Q: What does DFT-PBE give for a neutral As vacancy in BAlAs2 (P-4m2) (32-atom cell)?
A: The net spin moment of the cell is 1 μB and the largest spin moment on one atom is 0.062 μB.